When Mg2Pt2Sn (Immm) is calculated with r2SCAN, the DOS at the Fermi level is 0.35 per eV per atom.